hydroxylated (-111)-oriented monoclinic HfO2 surface with 2.3 × 10¹⁴ terminal and 2.3 × 10¹⁴ bridging OH per cm², band of the C-H stretch of CH2 bonded to C and Ga (the lower in wavenumber of 2 such; one mode per cell) at the reacting site after the step O-H* + GaEt3 → O-GaEt2* + C2H6, A_cell = 1.3 nm²
functional: r²SCAN+rVV10
remark: not checked against measurements; the product may have lower forms
IR intensity per cell from the dynamic dipole normal to the surface: 12 km/mol

α-cristobalite SiO2(101) surface with 4.9 single silanol groups per nm², band of the antisymmetric Si-O stretch of O bonded to two Si (one mode per cell) at the reacting site before the step O-SiMe3* + SiCl4 → O-SiCl3* + SiMe3Cl (earlier: SiMe3(NMe2) binds at O-H and loses NMe2 as HNMe2), A_cell = 1.6 nm²
functional: rev-vdW-DF2
remark: not checked against measurements
IR intensity per cell from the dynamic dipole normal to the surface: 340 km/mol

a-InGaZnO4 terminated by OH at an areal density of 6.9 nm⁻², band of the skeletal bend at N bonded to two C and Si (the higher in wavenumber of 2 such; one mode per cell) at the reacting site before the step O-H* + O-SiH2(NEt2)* → (O)2SiH2* + HNEt2 (earlier: SiH2(NEt2)2 binds at O-H and loses NEt2 as HNEt2), A_cell = 1.2 nm²
functional: rev-vdW-DF2
remark: not checked against measurements; one small patch, and a learned potential made the glass
IR intensity per cell from the dynamic dipole normal to the surface: 0.8 km/mol

β-Si3N4(0001) with NH2 and NH coverages of 6.0 and 6.0 nm⁻², band of the N-H stretch of weakly hydrogen-bonded NH bonded to two Si (the higher in wavenumber of 2 such; one mode per cell) at the reacting site before the step N-HfCl3* + NH3 → N-HfCl2(NH2)* + HCl (earlier: HfCl4 binds at N-H and loses Cl as HCl), A_cell = 1.5 nm²
functional: r²SCAN+rVV10
remark: not checked against measurements
IR intensity per cell from the dynamic dipole normal to the surface: 13 km/mol

otherwise H-saturated Si(111) surface, band of the rock of GeH3 bonded to Si (mixed with the motion of the slab's own bonds; 4 modes per cell) at the reacting site after the step Ge2H6(g) → GeH3* + GeH3* (at two neighbouring top atoms (bare Si and bare Si)), A_cell = 1.2 nm²
functional: DFT (PBEsol)
remark: not checked against measurements; the product may have lower forms; less sure, as it couples to atoms that were held; rough, from few k-points
integrated IR absorption intensity per cell, summed over both in-plane polarisations: 15 km/mol

bare Ir(111), band of the bend of IrH bonded to 9 Ir (the higher in wavenumber of 2 such; one mode per cell) at the reacting site before the step Me* + H* → CH4 (earlier: CH4 dissociates at a bond to H), 1.0 nm² cell
functional: r²SCAN+rVV10
remark: not checked against measurements
IR intensity per cell from the dynamic dipole normal to the surface: 0.1 km/mol

clean (0001) surface of ruthenium, band of the wag of CH2 bonded to three Ru (one mode per cell) at the reacting site after the step Me* → CH2* + H* (earlier: Me is adsorbed alone), A_cell = 1.0 nm²
functional: r²SCAN+rVV10
remark: not checked against measurements; the product may have lower forms
IR intensity per cell from the dynamic dipole normal to the surface: 0.1 km/mol

clean (110) surface of molybdenum, band of the antisymmetric deformation of CH3 bonded to In and Mo (the lower in wavenumber of 2 such; one mode per cell) at the reacting site after the step InMe3 → InMe2* + Me*, A_cell = 1.1 nm²
functional: r²SCAN+rVV10
remark: not checked against measurements; the product may have lower forms
IR intensity per cell from the dynamic dipole normal to the surface: 0.1 km/mol

Si0.5Ge0.5(100) with each dimer bearing OH at its Si end and H at its Ge end, on alternating sides from dimer to dimer along the row, band of the Mo-O stretch of O bonded to Mo and Si (mixed with the Si-O stretch of O bonded to Mo and Si; one mode per cell) at the reacting site after the step O-H* + MoO2Cl2 → O-MoO2Cl* + HCl, A_cell = 1.2 nm²
functional: DFT (PBEsol)
remark: not checked against measurements; one random arrangement of the alloy; the product may have lower forms
IR intensity per cell from the dynamic dipole normal to the surface: 120 km/mol

clean (111) surface of copper, band of the symmetric Cu-O stretch of O bonded to three Cu (one mode per cell) at the reacting site after the step MoO2Cl2 → MoOCl2* + O*, A_cell = 0.9 nm²
functional: rev-vdW-DF2
remark: not checked against measurements; the product may have lower forms
IR intensity per cell from the dynamic dipole normal to the surface: 2.1 km/mol

bare W(110), band of the bend of CH bonded to two C and two W (mixed with the C-C stretch of CH bonded to two C and W; one mode per cell) at the reacting site after the step aniline → NHPh* + H* (aniline dissociates at a bond to H), 1.1 nm² cell
functional: rev-vdW-DF2
remark: not checked against measurements; the product may have lower forms
IR intensity per cell from the dynamic dipole normal to the surface: 5.6 km/mol

4H-SiC(0001) passivated with one OH group per surface silicon, band of the bend of OH bonded to Si (mixed with the Si-O stretch of OH bonded to Si; the 4th highest in wavenumber of 4 such; one mode per cell) at the reacting site after the step O-H* + Hf(NMe2)4 → O-Hf(NMe2)3* + HNMe2, A_cell = 1.0 nm²
functional: r²SCAN+rVV10
remark: not checked against measurements; an idealized termination; the product may have lower forms
IR intensity per cell from the dynamic dipole normal to the surface: 0.9 km/mol

surface-hydroxylated α-Al2O3(0001) with bridge-bonded OH at an areal density of 15.3 nm⁻², band of the Ru-C stretch of C bonded to three C and Ru (mixed with the antisymmetric Ru-C stretch of CH bonded to two C and Ru; one mode per cell) at the reacting site after the step O-H* + Ru(EtCp)2 → O-Ru(EtCp)* + EtCpH, A_cell = 1.4 nm²
functional: r²SCAN+rVV10
remark: not checked against measurements; the product may have lower forms
IR intensity per cell from the dynamic dipole normal to the surface: 0.1 km/mol

a-Si2N2O with NH2, OH and NH surface densities of 1.7, 3.4 and 3.4 nm⁻², band of the O-H stretch of weakly hydrogen-bonded OH bonded to Si (one mode per cell), A_cell = 1.2 nm²
functional: DFT (PBEsol)
remark: not checked against measurements; one small patch, and a learned potential made the glass; rough, from few k-points
integrated IR absorption intensity per cell, summed over both in-plane polarisations: 590 km/mol